First-principles data

r2SCAN+rVV10 gives RbLa2CuS4 (Cmcm) a formation energy of -1.96 eV/atom.

r2SCAN predicts that hcp Pb (P6_3/mmc) has a formation energy of 0.01 eV/atom.

r2SCAN+U predicts that BaTiF5 (C2/c) has a formation energy of -3.90 eV/atom.

r2SCAN+U+rVV10 predicts that TlCuMnCl6 (C2) has a formation energy of -1.04 eV/atom.

r2SCAN predicts that NbCo2B2 (P2_1/m) has a formation energy of -0.43 eV/atom.

r2SCAN+rVV10 gives SrIrCl6 (C2/c) a formation energy of -1.52 eV/atom.

r2SCAN predicts that SrAg2Sn2 (P4/nmm) has a formation energy of -0.36 eV/atom.

r2SCAN+rVV10 gives Fr2US4 (I4/mmm) a formation energy of -1.49 eV/atom.

r2SCAN+rVV10 predicts that C10H11FINO2 (P-1) has a formation energy of -0.27 eV/atom.

r2SCAN+rVV10 gives Na3GdI6 (C2) a formation energy of -1.51 eV/atom.

r2SCAN predicts that AgZnF6 (P-31c) has a formation energy of -1.56 eV/atom.

r2SCAN predicts that CaHf2Ir2 (I4/mmm) has a formation energy of -0.83 eV/atom.

r2SCAN+rVV10 predicts that C18S2F10 (P-1) has a formation energy of -0.57 eV/atom.

r2SCAN predicts that Ti4C2SeS (P-6m2) has a formation energy of -1.32 eV/atom.

r2SCAN gives Mg3TiNi4 (P4/mmm) a formation energy of -0.19 eV/atom.

r2SCAN gives TiVMoMn (F-43m) a formation energy of -0.10 eV/atom.